formula & symmetry & system & functional & result \\
\hline
Cs$_2$KMoBr$_3$F$_3$ & Fmm2, no. 42 & - & r2SCAN+D3(BJ)-ATM & volume per atom 28.2 Å³/atom \\
AuGaSn & F-43m & - & PBEsol & C44 12.58 GPa; directionally averaged bare plasma frequency 6.956 eV; directionally averaged resistivity–mean free path product 11.57 10⁻¹⁶ Ω m²; VRH Poisson's ratio 0.424; polycrystalline longitudinal sound velocity 3.168 km/s; polycrystalline shear wave velocity 1.153 km/s \\
Hf$_2$ZnN & P6$_3$/mmc, no. 194 & under 1.5 GPa & r2SCAN+SOC & DOS within ~0.2 eV of E$_F$ 0.370 states/eV per atom \\
KSbO2 & C2/c & - & HSE06 & volume per atom 19.6 Å³/atom \\